Relaxed structures from a DFT study of these cases:
- a Si vacancy with added H near the interface of HfSiO4 on Si(001)
- a Si vacancy near the interface of HfSiO4 on Si(001)

They can include metastable forms and reference structures, such as a clean host or a free molecule. Learned potentials proposed many of the starting structures, and made any amorphous part.

A periodic cell (H5Hf19O88Si122, charge +3), relaxed in HSE06:
234
Lattice="10.8885 0 0 0 10.8885 0 -1.2979 0.0441 32.6726" pbc="T T T"
O 1.167 3.921 0.099
O 3.571 6.8 0.111
O 9.216 1.412 0.173
Si 0.229 5.215 0.477
Si 4.804 5.762 0.471
Si 5.614 10.238 0.509
Si 8.081 2.489 0.644
Si 10.322 0.335 0.713
Si 7.404 8.637 0.654
Si 2.244 2.869 0.764
Si 2.537 7.912 0.759
Si 9.304 4.17 1.742
Si 6.463 1.23 1.789
Si 6.427 6.86 1.817
Si 3.814 4.133 1.915
Si 3.826 9.508 1.893
Si 9.163 9.553 1.897
Si 1.013 1.399 2.064
Si 1.082 6.711 2.084
Si 7.859 5.468 3.089
Si 5.157 2.666 3.152
Si 10.525 8.152 3.223
Si 2.436 10.865 3.236
Si 7.831 0.007 3.286
Si 10.544 2.829 3.293
Si 5.104 8.125 3.303
Si 2.475 5.399 3.396
Si 6.532 4.064 4.485
Si 3.776 1.364 4.569
Si 9.194 1.403 4.599
Si 9.158 6.796 4.557
Si 1.044 9.504 4.557
Si 6.476 9.514 4.621
Si 1.049 4.076 4.685
Si 3.797 6.797 4.705
Si 7.835 2.742 5.933
Si 5.185 5.38 5.934
Si 10.538 5.466 5.939
Si 5.113 10.892 5.941
Si 10.575 10.89 5.899
Si 2.409 2.676 5.968
Si 7.834 8.143 5.952
Si 2.383 8.174 5.959
Si 1.036 1.32 7.306
Si 6.483 1.366 7.278
Si 3.792 4.04 7.289
Si 9.198 4.088 7.294
Si 1.023 6.81 7.283
Si 6.489 6.776 7.313
Si 3.75 9.536 7.303
Si 9.221 9.523 7.263
Si -0.338 2.7 8.625
Si 2.412 5.438 8.584
Si -0.316 8.168 8.632
Si 5.104 8.153 8.639
Si 7.841 10.873 8.603
Si 5.13 2.681 8.667
Si 7.843 5.419 8.666
Si 2.382 10.862 8.678
Si 1.059 4.083 9.927
Si 3.784 1.299 10.024
Si 9.173 1.341 9.976
Si 6.468 4.065 10.016
Si 3.73 6.788 9.983
Si 9.205 6.821 9.972
Si 1.036 9.489 10.029
Si 6.484 9.519 9.974
Si 2.415 2.737 11.277
Si -0.337 5.405 11.263
Si 5.116 5.474 11.337
Si 7.839 8.166 11.32
Si -0.356 10.863 11.316
Si 7.798 2.667 11.352
Si 2.391 8.112 11.394
Si 5.121 10.795 11.406
Si 1.076 1.343 12.557
Si 9.22 4.043 12.607
Si 3.809 4.075 12.695
Si 0.962 6.769 12.709
Si 6.53 6.784 12.687
Si 9.153 9.535 12.696
Si 6.4 1.351 12.755
Si 3.811 9.366 12.808
Si 2.463 0.046 13.905
Si -0.295 2.674 13.876
Si 2.142 5.148 13.867
Si 7.84 5.336 13.976
Si -0.449 8.107 14.045
Si 7.803 10.905 14.07
Si 5.091 2.762 14.156
Si 5.24 7.969 14.273
Si 0.937 9.663 15.082
Si 9.133 1.494 15.249
Si 3.602 1.451 15.424
Si 0.947 3.958 15.426
Si 9.046 6.768 15.385
Si 6.429 4.181 15.504
Si 6.353 9.687 15.476
Si 5.363 6.29 16.066
Si -0.3 0.188 16.478
Si -0.602 5.227 16.571
H 7.183 8.956 16.648
Si 8.16 2.969 16.829
Si 2.281 8.987 16.796
Si 4.754 10.884 16.783
Si 1.936 2.362 16.858
H 4.24 6.265 17.041
Si 7.337 7.284 16.969
O 0.839 1.159 17.147
O 9.178 4.195 17.174
O 3.63 9.724 17.248
H 9.926 10.256 17.523
O 0.22 5.9 17.754
O 1.635 8.077 17.855
O 8.14 2.034 18.125
O 5.233 0.742 18.152
O 2.297 2.781 18.363
O 7.649 7.279 18.532
Hf 0.591 7.05 19.258
O 4.083 7.784 19.381
Si 4.755 0.999 19.685
O -0.194 0.424 19.833
O 3.168 0.559 19.832
O 10.034 8.526 19.788
Hf 8.913 1.685 19.979
Hf 1.589 2.101 20.147
O 9.863 5.844 20.107
O 2.078 6.187 20.13
O 5.088 2.478 20.233
O -0.069 3.232 20.242
O 1.465 9.186 20.248
O 7.595 0.35 20.334
O 4.503 5.173 20.319
Si 3.641 6.544 20.344
O 8.377 3.584 20.485
Hf 8.332 7.256 20.465
Hf 3.437 9.35 20.487
Si -0.047 9.802 20.486
O 5.278 10.569 20.574
Si 9.746 4.345 20.815
Si 4.33 3.713 21.047
O 2.778 3.311 21.081
O 7.653 8.97 21.325
Si 6.724 10.375 21.508
O 7.144 6.213 21.701
O 3.686 7.478 21.705
O 1.425 1.053 22.038
O 9.378 1.609 22.115
O -0.401 9.869 22.051
O 9.943 4.713 22.388
O 9.354 7.366 22.389
O 3.224 9.933 22.417
O 4.971 3.958 22.545
O 6.972 0.595 22.692
O 5.802 9.276 22.672
Si 2.681 0.493 22.955
O 3.844 1.548 22.996
Si 8.095 1.665 23.161
Hf 7.392 7.988 23.25
Si 9.711 6.051 23.288
Hf -0.153 0.353 23.379
O 7.439 3.115 23.414
Hf 6.655 4.997 23.401
Hf 4.219 8.274 23.507
O 5.699 6.929 23.847
O 8.293 5.976 24.123
O 2.213 7.931 24.083
O 0.115 6.201 24.203
O 1.833 0.184 24.301
Hf 4.628 2.772 24.338
O 8.967 0.983 24.382
O 7.868 9.139 24.69
Si 1.406 6.806 24.946
O -0.217 9.966 24.981
O 5.667 1.3 25.057
O 5.699 4.434 25.203
O 2.481 5.634 25.255
O 3.996 9.333 25.26
O 3.047 3.117 25.434
Hf 1.763 9.451 25.833
Hf 8.892 10.307 25.864
O 1.01 7.675 26.241
Si 2.539 4.389 26.294
Si 5.934 1.119 26.621
Si 4.541 9.337 26.797
O 7.467 0.686 26.933
O -1.048 1.157 26.99
O 1.078 4.292 26.99
O 5.643 8.202 27.123
O 5.085 10.784 27.189
O 5.661 2.54 27.294
Hf 5.737 4.468 27.317
O 1.156 10.588 27.309
O 8.982 9.152 27.447
O 3.603 4.636 27.512
O 3.152 9.145 27.578
O 7.645 4.751 27.802
Si 0.201 0.783 27.889
O 1.143 2.016 28.428
Hf 8.402 1.111 28.72
O 5.177 6.179 28.699
Si 5.791 7.683 28.685
Hf 0.6 4.096 28.835
O 9.571 3.211 28.924
Si 8.661 4.604 29.05
Si 8.472 8.895 28.952
O 3.549 0.858 29.122
O -0.908 5.607 29.119
O 7.373 7.697 29.052
O -0.605 0.339 29.251
O 5.279 3.848 29.549
O 7.843 10.277 29.488
Si 2.314 1.699 29.619
O 4.894 8.605 29.633
O 1.623 5.717 29.688
O 7.158 2.084 29.805
Hf 3.668 5.056 29.753
Hf 3.333 9.807 29.757
O 2.406 3.31 29.933
O -1.086 8.515 29.863
O 1.607 8.776 29.985
O 7.738 4.543 30.388
Hf 0.18 7.022 30.446
Si 6.55 3.407 30.461
O 1.583 0.652 30.629
Hf 0.18 10.098 30.784
O 3.971 5.372 31.64
O 3.829 10.27 31.64
O -0.952 6.105 31.766
O 6.09 3.181 31.983
H 6.519 8.282 31.956
O 0.392 8.427 32.106
O -1.057 10.782 32.088
H 1.643 2.209 32.343

A periodic cell (H5Hf19O88Si122, net moment 1 μB), relaxed in HSE06:
234
Lattice="10.8885 0 0 0 10.8885 0 -1.2979 0.0441 32.6726" pbc="T T T"
O 1.175 3.892 0.108
O 3.576 6.771 0.108
O 9.234 1.376 0.167
Si 0.232 5.186 0.478
Si 4.808 5.727 0.452
Si 5.606 10.198 0.473
Si 8.095 2.452 0.641
Si 10.337 0.295 0.708
Si 2.532 7.883 0.737
Si 7.407 8.604 0.659
Si 2.253 2.839 0.776
Si 6.468 1.192 1.779
Si 9.311 4.132 1.753
Si 6.43 6.819 1.818
Si 3.827 4.103 1.919
Si 3.826 9.472 1.885
Si 9.17 9.524 1.905
Si 1.021 1.361 2.071
Si 1.085 6.688 2.077
Si 7.866 5.433 3.109
Si 5.171 2.633 3.164
Si 10.535 8.124 3.241
Si 10.557 2.793 3.313
Si 5.105 8.085 3.308
Si 2.445 10.83 3.253
Si 7.835 10.865 3.298
Si 2.485 5.38 3.396
Si 6.54 4.028 4.517
Si 3.788 1.331 4.591
Si 9.203 1.371 4.626
Si 9.168 6.765 4.579
Si 1.056 9.471 4.592
Si 6.482 9.475 4.634
Si 1.065 4.05 4.699
Si 3.801 6.758 4.726
Si 10.587 10.862 5.944
Si 2.424 2.651 5.997
Si 7.85 2.711 5.974
Si 5.189 5.346 5.975
Si 10.556 5.438 5.966
Si 2.405 8.142 5.999
Si 7.842 8.111 5.982
Si 5.125 10.852 5.968
Si 6.496 1.32 7.315
Si 3.808 3.991 7.349
Si 9.217 4.065 7.336
Si 1.036 6.779 7.325
Si 9.224 9.491 7.309
Si 1.056 1.301 7.353
Si 6.497 6.742 7.353
Si 3.766 9.508 7.355
Si 2.421 5.401 8.636
Si 5.146 2.607 8.73
Si -0.313 2.687 8.683
Si 7.858 5.4 8.714
Si -0.298 8.148 8.679
Si 5.126 8.125 8.698
Si 2.413 10.85 8.738
Si 7.846 10.842 8.669
Si 9.19 1.322 10.027
Si 1.086 4.049 10.011
Si 3.737 6.763 10.031
Si 9.222 6.8 10.023
Si 3.81 1.24 10.148
Si 6.498 4.007 10.051
Si 1.048 9.487 10.078
Si 6.497 9.487 10.069
Si -0.309 5.419 11.325
Si 5.12 5.404 11.348
Si 7.816 2.625 11.431
Si 2.479 2.728 11.386
Si 2.384 8.093 11.44
Si 7.88 8.154 11.41
Si -0.338 10.866 11.383
Si 5.127 10.689 11.582
Si 1.107 1.33 12.637
Si 9.249 4.04 12.643
Si 6.52 6.718 12.652
Si 3.799 4.12 12.792
Si 0.975 6.76 12.755
Si 9.197 9.549 12.798
Si 6.434 1.3 12.87
Si 3.768 9.199 13.013
Si -0.159 2.787 13.944
Si 7.859 5.37 13.989
Si 2.424 10.863 14.024
Si 2.493 5.596 14.104
Si -0.339 8.176 14.127
Si 5.124 2.77 14.214
Si 7.861 10.898 14.219
Si 3.888 7.405 14.938
Si 9.266 1.567 15.26
Si 1.117 4.149 15.398
Si 9.047 6.848 15.356
Si 1.032 9.628 15.416
Si 3.644 1.396 15.459
Si 6.513 4.193 15.534
Si 5.517 6.239 16.244
Si 6.96 9.909 16.217
Si -0.517 5.365 16.516
Si -0.208 0.307 16.581
Si 2.742 8.655 16.713
Si 8.286 3.081 16.78
Si 7.331 7.622 16.83
Si 4.907 10.907 16.844
Si 2.018 2.501 16.855
O 9.356 4.265 17.183
O 0.876 1.357 17.285
H 7.784 10.592 17.253
H 4.693 6.061 17.48
O 3.833 9.751 17.5
O 0.268 6.264 17.607
H 9.962 10.47 17.647
O 5.262 0.993 18.116
O 8.166 2.168 18.093
O 2.191 8.139 18.166
O 2.378 2.994 18.351
O 7.609 7.438 18.441
Hf 0.614 7.232 19.229
Si 4.751 1.082 19.632
O 3.132 0.703 19.665
O 9.911 8.599 19.712
O -0.332 0.512 19.802
Hf 3.23 9.456 19.818
Hf 8.824 1.789 19.935
Hf 1.523 2.162 19.987
O 9.842 5.934 19.984
O -0.123 3.304 20.125
O 4.178 7.784 20.075
O 4.345 5.101 20.23
O 1.275 9.283 20.156
O 7.507 0.436 20.272
O 5.083 2.504 20.283
O 1.957 6.317 20.265
Hf 8.247 7.303 20.315
O 8.333 3.702 20.448
Si -0.227 9.889 20.427
O 5.202 10.584 20.423
Si 9.728 4.445 20.703
Si 3.52 6.425 20.697
Si 4.233 3.694 21.017
O 2.691 3.255 21.09
O 7.585 9.011 21.21
Si 6.624 10.393 21.395
O 7.064 6.258 21.638
O 1.378 1.004 21.872
O 3.146 9.793 22
O -0.565 9.918 21.999
O 9.322 1.677 22.084
O 9.978 4.78 22.275
O 3.598 6.627 22.277
O 9.287 7.398 22.319
O 4.884 3.944 22.51
O 6.917 0.579 22.624
O 5.731 9.274 22.56
Si 2.657 0.325 22.678
O 3.82 1.382 22.909
Si 8.013 1.681 23.102
Hf 7.338 8.033 23.143
Si 9.662 6.08 23.196
Hf -0.188 0.402 23.276
O 7.322 3.118 23.347
Hf 6.563 5.067 23.315
Hf 4.124 8.228 23.295
O 5.732 6.991 23.852
O 8.255 5.929 24.029
O 2.089 8.001 24.018
O 1.84 10.907 24.058
Hf 4.572 2.707 24.186
O 0.037 6.224 24.165
O 8.903 1.001 24.324
O 7.852 9.144 24.627
Si 1.337 6.835 24.875
O -0.24 10.04 24.921
O 5.667 1.325 25.005
O 5.636 4.401 25.16
O 2.414 5.67 25.224
O 3.963 9.22 25.161
O 3.016 3.135 25.321
Hf 1.737 9.45 25.696
Hf 8.858 10.321 25.774
Si 2.52 4.393 26.211
O 0.954 7.704 26.182
Si 5.905 1.103 26.563
Si 4.511 9.278 26.691
O 7.437 0.674 26.901
O 1.071 4.255 26.943
O -1.069 1.166 26.958
O 5.624 8.164 27.067
O 5.053 10.739 27.064
Hf 5.709 4.424 27.205
O 1.194 10.644 27.185
O 5.626 2.498 27.292
O 3.586 4.609 27.446
O 8.973 9.176 27.393
O 3.149 9.119 27.526
O 7.622 4.702 27.744
Si 0.197 0.763 27.82
O 1.117 1.995 28.412
O 5.18 6.132 28.646
Si 5.783 7.643 28.618
Hf 8.398 1.077 28.668
Hf 0.589 4.073 28.784
O 9.559 3.185 28.886
Si 8.468 8.878 28.889
Si 8.636 4.57 28.993
O 7.369 7.676 28.977
O 3.522 0.823 29.092
O -0.934 5.579 29.075
O -0.596 0.274 29.18
O 7.84 10.249 29.46
Si 2.291 1.673 29.593
O 5.246 3.796 29.563
O 4.892 8.549 29.591
Hf 3.674 5.02 29.71
O 1.602 5.691 29.654
Hf 3.336 9.757 29.686
O 7.165 2.054 29.774
O -1.1 8.479 29.815
O 2.395 3.287 29.896
O 1.598 8.764 29.934
O 7.717 4.52 30.336
Si 6.544 3.369 30.435
Hf 0.152 6.981 30.412
O 1.554 0.649 30.62
Hf 0.175 10.072 30.744
O 3.953 5.353 31.604
O 3.825 10.218 31.597
O -0.954 6.055 31.746
O 6.121 3.145 31.97
H 6.534 8.244 31.965
O 0.401 8.385 32.064
O -1.052 10.74 32.072
H 1.646 2.181 32.349

A periodic cell (H5Hf19O88Si122, charge +1), relaxed in HSE06:
234
Lattice="10.8885 0 0 0 10.8885 0 -1.2979 0.0441 32.6726" pbc="T T T"
O 1.161 3.906 0.112
O 3.569 6.785 0.111
O 9.225 1.392 0.17
Si 4.802 5.743 0.448
Si 0.225 5.207 0.47
Si 5.599 10.215 0.474
Si 8.087 2.471 0.635
Si 10.331 0.311 0.702
Si 2.527 7.901 0.736
Si 7.397 8.62 0.66
Si 2.242 2.856 0.773
Si 9.3 4.154 1.745
Si 6.458 1.212 1.774
Si 6.417 6.838 1.819
Si 3.816 4.121 1.915
Si 3.817 9.49 1.884
Si 9.161 9.543 1.9
Si 1.009 1.379 2.07
Si 1.074 6.707 2.073
Si 7.853 5.45 3.102
Si 5.158 2.65 3.157
Si 10.523 8.142 3.236
Si 2.432 10.847 3.249
Si 10.542 2.813 3.305
Si 5.09 8.104 3.308
Si 7.824 10.885 3.291
Si 2.472 5.397 3.391
Si 6.524 4.047 4.509
Si 3.774 1.349 4.584
Si 9.188 1.391 4.619
Si 9.153 6.784 4.57
Si 1.04 9.49 4.586
Si 6.467 9.498 4.627
Si 1.05 4.069 4.691
Si 3.782 6.777 4.724
Si 10.572 10.884 5.936
Si 2.405 2.668 5.987
Si 7.833 2.732 5.966
Si 5.171 5.363 5.967
Si 10.537 5.457 5.957
Si 7.825 8.131 5.97
Si 2.383 8.161 5.998
Si 5.108 10.874 5.963
Si 1.04 1.32 7.346
Si 6.48 1.345 7.31
Si 3.784 4.011 7.337
Si 9.202 4.083 7.326
Si 1.007 6.797 7.322
Si 6.478 6.764 7.338
Si 3.748 9.529 7.345
Si 9.201 9.517 7.295
Si 2.393 5.415 8.626
Si 5.115 2.628 8.724
Si -0.331 2.706 8.677
Si 7.836 5.422 8.7
Si 5.109 8.143 8.684
Si -0.331 8.178 8.672
Si 2.397 10.867 8.729
Si 7.83 10.867 8.662
Si 9.176 1.341 10.022
Si 6.494 4.018 10.036
Si 1.067 4.062 10.008
Si 3.705 6.792 10.005
Si 9.201 6.804 10.019
Si 3.794 1.252 10.143
Si 1.026 9.505 10.062
Si 6.469 9.513 10.052
Si -0.325 5.439 11.326
Si 5.047 5.397 11.329
Si 7.793 2.64 11.427
Si 2.459 2.736 11.379
Si 2.349 8.106 11.423
Si 7.87 8.219 11.413
Si -0.347 10.884 11.374
Si 5.113 10.708 11.581
Si 6.633 6.579 12.503
Si 1.093 1.342 12.637
Si 9.226 4.058 12.628
Si 3.767 4.11 12.808
Si 0.964 6.766 12.757
Si 9.207 9.583 12.817
Si 6.426 1.318 12.872
Si 3.74 9.204 12.974
Si -0.166 2.813 13.941
Si 2.415 10.875 14.038
Si 7.852 5.368 14.052
Si 2.468 5.593 14.117
Si -0.339 8.186 14.129
Si 7.891 0.075 14.225
Si 5.112 2.776 14.219
H 5.799 9.041 14.807
Si 3.898 7.376 14.914
Si 9.29 1.598 15.273
Si 1.1 4.148 15.412
Si 9.053 6.872 15.375
Si 1.038 9.621 15.424
Si 3.642 1.409 15.473
Si 6.491 4.176 15.573
Si 6.675 9.707 15.836
Si 5.525 6.237 16.279
Si -0.526 5.37 16.535
Si -0.214 0.3 16.587
Si 2.771 8.659 16.714
Si 4.925 0.03 16.841
Si 8.293 3.075 16.804
Si 2.006 2.495 16.863
Si 7.351 7.645 16.866
O 9.328 4.288 17.201
O 0.876 1.34 17.284
H 4.673 6.056 17.493
O 3.857 9.754 17.47
O 0.27 6.271 17.605
H 9.883 10.482 17.62
O 5.347 0.951 18.12
O 8.186 2.13 18.088
O 2.218 8.108 18.137
O 2.379 2.996 18.345
O 7.641 7.49 18.461
Hf 0.655 7.231 19.232
O 3.186 0.714 19.643
Si 4.807 1.08 19.63
O 9.955 8.595 19.718
O -0.301 0.503 19.796
Hf 8.858 1.774 19.945
Hf 3.281 9.476 19.887
Hf 1.565 2.17 20.013
O 9.877 5.932 19.988
O -0.081 3.306 20.137
O 4.216 7.787 20.051
O 1.318 9.284 20.142
O 4.396 5.106 20.226
O 7.531 0.432 20.28
O 5.133 2.512 20.262
O 2.002 6.314 20.259
Hf 8.288 7.307 20.345
O 8.371 3.693 20.428
Si -0.185 9.886 20.43
O 5.233 10.587 20.445
Si 9.759 4.442 20.705
Si 3.566 6.429 20.689
Si 4.29 3.699 21.014
O 2.746 3.262 21.088
O 7.629 9.017 21.235
Si 6.659 10.392 21.419
O 7.102 6.259 21.645
O 1.418 1.006 21.871
O 3.177 9.801 22.009
O -0.513 9.915 22.002
O 9.354 1.67 22.077
O 9.992 4.775 22.279
O 3.645 6.642 22.267
O 9.327 7.4 22.321
O 4.934 3.942 22.509
O 6.95 0.587 22.637
O 5.762 9.272 22.572
Si 2.691 0.336 22.692
O 3.855 1.39 22.905
Si 8.054 1.686 23.107
Si 9.697 6.08 23.201
Hf 7.377 8.031 23.165
Hf -0.154 0.399 23.287
O 7.381 3.131 23.35
Hf 6.604 5.06 23.335
Hf 4.17 8.219 23.325
O 5.767 6.991 23.871
O 8.29 5.947 24.038
O 2.13 8.006 24.023
O 1.871 10.918 24.067
Hf 4.585 2.72 24.198
O 0.08 6.222 24.156
O 8.946 1.008 24.326
O 7.881 9.16 24.631
Si 1.373 6.84 24.876
O -0.21 10.041 24.925
O 5.681 1.338 25.008
O 5.66 4.402 25.159
O 2.451 5.677 25.225
O 3.993 9.236 25.17
O 3.028 3.139 25.326
Hf 1.765 9.455 25.71
Hf 8.888 10.332 25.786
Si 2.536 4.401 26.216
O 0.982 7.707 26.182
Si 5.926 1.115 26.566
Si 4.536 9.295 26.701
O 7.459 0.685 26.895
O 1.084 4.273 26.941
O -1.049 1.177 26.955
O 5.646 8.18 27.076
O 5.072 10.757 27.076
Hf 5.725 4.437 27.216
O 1.207 10.647 27.194
O 5.652 2.511 27.294
O 8.988 9.18 27.395
O 3.601 4.615 27.451
O 3.167 9.132 27.527
O 7.635 4.723 27.75
Si 0.215 0.776 27.823
O 1.134 2.01 28.409
O 5.188 6.149 28.65
Si 5.796 7.658 28.628
Hf 8.412 1.096 28.667
Hf 0.602 4.089 28.782
O 9.572 3.202 28.885
Si 8.478 8.892 28.892
Si 8.65 4.588 28.998
O 7.381 7.69 28.991
O 3.533 0.835 29.097
O -0.92 5.596 29.078
O -0.585 0.294 29.182
O 7.852 10.267 29.455
Si 2.303 1.688 29.596
O 5.262 3.815 29.555
O 4.901 8.564 29.598
Hf 3.682 5.036 29.709
O 1.616 5.707 29.651
Hf 3.343 9.77 29.685
O 7.178 2.068 29.778
O -1.088 8.498 29.817
O 2.407 3.302 29.898
O 1.604 8.777 29.936
O 7.731 4.533 30.341
Si 6.555 3.385 30.432
Hf 0.164 7 30.407
O 1.562 0.667 30.622
Hf 0.182 10.091 30.745
O 3.956 5.368 31.608
O 3.822 10.231 31.601
O -0.949 6.078 31.744
O 6.118 3.162 31.964
H 6.522 8.255 31.967
O 0.402 8.406 32.066
O -1.052 10.758 32.072
H 1.636 2.196 32.349

A periodic cell (H5Hf19O88Si122, charge -1), relaxed in HSE06:
234
Lattice="10.8885 0 0 0 10.8885 0 -1.2979 0.0441 32.6726" pbc="T T T"
O 1.193 3.902 0.108
O 3.588 6.779 0.102
O 9.25 1.385 0.165
Si 0.246 5.192 0.486
Si 4.82 5.736 0.456
Si 5.619 10.206 0.476
Si 8.111 2.459 0.646
Si 10.351 0.303 0.713
Si 2.545 7.891 0.741
Si 7.421 8.613 0.665
Si 2.269 2.849 0.782
Si 6.483 1.2 1.784
Si 9.325 4.139 1.76
Si 6.446 6.826 1.821
Si 3.843 4.112 1.925
Si 3.84 9.48 1.888
Si 9.185 9.533 1.911
Si 1.037 1.368 2.074
Si 1.1 6.696 2.082
Si 7.882 5.441 3.118
Si 5.188 2.642 3.172
Si 10.574 2.799 3.319
Si 5.121 8.092 3.311
Si 10.55 8.133 3.251
Si 2.461 10.838 3.26
Si 7.851 10.875 3.305
Si 2.501 5.389 3.404
Si 6.558 4.035 4.529
Si 3.806 1.338 4.6
Si 9.22 1.379 4.636
Si 9.186 6.773 4.59
Si 1.074 9.478 4.603
Si 6.498 9.482 4.64
Si 1.082 4.057 4.706
Si 3.821 6.766 4.733
Si 2.442 2.66 6.006
Si 7.869 2.718 5.987
Si 5.207 5.356 5.987
Si 10.576 5.445 5.978
Si 2.426 8.149 6.01
Si 7.857 8.119 5.992
Si 5.144 10.858 5.978
Si 10.604 10.87 5.956
Si 6.515 1.323 7.328
Si 9.235 4.076 7.348
Si 1.062 6.784 7.337
Si 9.241 9.498 7.322
Si 1.076 1.309 7.366
Si 3.828 3.997 7.36
Si 6.514 6.753 7.369
Si 3.787 9.514 7.37
Si 5.169 2.616 8.742
Si -0.294 2.696 8.695
Si 2.451 5.411 8.654
Si 7.879 5.412 8.727
Si 5.142 8.135 8.722
Si -0.278 8.151 8.686
Si 7.859 10.841 8.689
Si 2.437 10.859 8.753
Si 9.207 1.327 10.036
Si 1.111 4.057 10.023
Si 9.237 6.822 10.037
Si 6.502 4.031 10.062
Si 3.775 6.754 10.063
Si 1.069 9.489 10.085
Si 6.526 9.478 10.103
Si 3.839 1.244 10.167
Si -0.294 5.431 11.326
Si 7.831 2.645 11.424
Si 2.512 2.744 11.398
Si 5.213 5.46 11.399
Si -0.318 10.87 11.389
Si 2.403 8.094 11.451
Si 7.866 8.101 11.453
Si 5.139 10.679 11.613
Si 1.133 1.337 12.638
Si 9.25 4.068 12.647
Si 3.829 4.16 12.787
Si 0.981 6.773 12.767
Si 6.379 6.908 12.822
Si 9.195 9.556 12.787
Si 6.446 1.329 12.869
Si 3.772 9.173 13.05
Si -0.149 2.806 13.916
Si 7.832 5.432 13.92
Si 2.433 10.862 14.031
Si 2.493 5.602 14.122
Si -0.336 8.203 14.135
Si 7.907 0.074 14.217
Si 5.13 2.797 14.22
H 5.743 9.076 14.825
Si 3.862 7.43 14.953
Si 9.285 1.628 15.267
Si 9.049 6.849 15.335
Si 1.104 4.154 15.393
Si 1.013 9.666 15.443
Si 3.64 1.417 15.465
Si 6.531 4.244 15.505
Si 6.659 9.73 15.828
Si 5.517 6.286 16.218
Si -0.52 5.383 16.512
Si -0.231 0.352 16.598
Si 2.721 8.665 16.714
Si 4.907 0.039 16.845
Si 8.278 3.129 16.772
Si 7.351 7.657 16.809
Si 2.006 2.515 16.851
O 9.351 4.301 17.215
O 0.868 1.373 17.352
H 4.726 6.076 17.475
O 3.833 9.764 17.518
O 0.278 6.279 17.608
H 9.863 10.531 17.63
O 5.31 0.978 18.128
O 8.157 2.184 18.075
O 2.179 8.187 18.201
O 2.39 3.021 18.344
O 7.621 7.498 18.431
Hf 0.611 7.241 19.226
Si 4.76 1.084 19.628
O 3.14 0.71 19.651
O 9.914 8.612 19.716
O -0.335 0.52 19.804
Hf 3.219 9.459 19.769
Hf 8.82 1.803 19.906
Hf 1.515 2.159 19.941
O 9.831 5.944 19.978
O -0.131 3.31 20.11
O 4.169 7.796 20.091
O 4.335 5.11 20.233
O 1.277 9.3 20.189
O 7.511 0.447 20.268
O 5.081 2.511 20.279
O 1.948 6.323 20.271
Hf 8.247 7.324 20.294
O 8.327 3.709 20.444
Si -0.225 9.901 20.434
O 5.204 10.593 20.432
Si 9.724 4.452 20.69
Si 3.509 6.433 20.701
Si 4.216 3.695 21.005
O 2.679 3.246 21.07
O 7.587 9.023 21.207
Si 6.626 10.405 21.388
O 7.061 6.271 21.628
O 1.375 1.009 21.865
O 3.154 9.803 22.008
O -0.583 9.933 22.004
O 9.322 1.695 22.08
O 9.979 4.787 22.263
O 3.591 6.629 22.285
O 9.286 7.407 22.316
O 4.872 3.952 22.502
O 6.919 0.588 22.62
O 5.738 9.284 22.562
Si 2.655 0.334 22.669
O 3.815 1.395 22.911
Si 8.011 1.696 23.092
Hf 7.337 8.043 23.134
Si 9.658 6.084 23.186
Hf -0.19 0.425 23.263
O 7.304 3.126 23.34
Hf 6.553 5.086 23.292
Hf 4.115 8.248 23.275
O 5.732 7 23.84
O 8.252 5.926 24.018
O 2.08 8.013 24.011
O 1.838 0.034 24.055
Hf 4.58 2.715 24.176
O 0.033 6.227 24.159
O 8.898 1.018 24.321
O 7.856 9.146 24.628
Si 1.331 6.846 24.868
O -0.241 10.058 24.916
O 5.671 1.331 25.002
O 5.638 4.414 25.158
O 2.41 5.685 25.225
O 3.96 9.225 25.155
O 3.024 3.151 25.313
Hf 1.732 9.464 25.681
Hf 8.857 10.335 25.763
Si 2.526 4.405 26.206
O 0.946 7.718 26.174
Si 5.906 1.111 26.559
Si 4.509 9.283 26.683
O 7.439 0.684 26.901
O 1.079 4.261 26.943
O -1.064 1.179 26.958
O 5.624 8.17 27.059
O 5.056 10.744 27.058
Hf 5.713 4.432 27.194
O 1.203 10.659 27.175
O 5.624 2.505 27.289
O 3.592 4.621 27.441
O 8.982 9.195 27.389
O 3.151 9.126 27.525
O 7.629 4.706 27.738
Si 0.203 0.771 27.817
O 1.122 2.003 28.413
O 5.191 6.138 28.642
Si 5.79 7.651 28.609
Hf 8.405 1.081 28.665
Hf 0.597 4.082 28.784
O 9.567 3.191 28.885
Si 8.479 8.887 28.883
Si 8.642 4.576 28.988
O 7.378 7.685 28.963
O 3.527 0.832 29.09
O -0.928 5.586 29.071
O -0.587 0.278 29.176
O 7.848 10.255 29.46
Si 2.297 1.681 29.594
O 5.252 3.801 29.567
O 4.903 8.556 29.586
Hf 3.684 5.028 29.711
O 1.609 5.699 29.653
Hf 3.347 9.765 29.688
O 7.173 2.062 29.768
O -1.091 8.484 29.811
O 2.403 3.295 29.893
O 1.61 8.773 29.934
O 7.723 4.528 30.33
Si 6.553 3.376 30.436
Hf 0.16 6.988 30.419
O 1.56 0.658 30.62
Hf 0.184 10.079 30.746
O 3.961 5.363 31.602
O 3.84 10.226 31.595
O -0.943 6.058 31.746
O 6.137 3.15 31.97
H 6.547 8.255 31.968
O 0.412 8.391 32.063
O -1.043 10.747 32.07
H 1.663 2.196 32.352
